Within LDA, GaNZr2 [#166] is found to have an enthalpy of formation of -1.37 eV per atom.
Within r2SCAN+rVV10, HfPtS2Se2 [#12] is found to have a calculated Eg^dir of 0.795 eV.